At the r2SCAN+rVV10//rev-vdW-DF2 level, CH3NHCH2 adsorbed on Ni-terminated δ-Ni2Si(100) (axes b < a < c) (remark: the same calculation in rev-vdW-DF2 missed its lab check) shows a formation energy referenced to gas-phase CH4, NH3 and H2 of 1.25 eV.
At the optB88-vdW//rev-vdW-DF2 level, adsorbed CHCHCHC on Si-terminated C54-TiSi2(111) (remark: the same calculation in rev-vdW-DF2 missed its lab check; the surface itself rearranges) shows a formation energy (reference species: CH4(g), H2(g)) of 4.59 eV.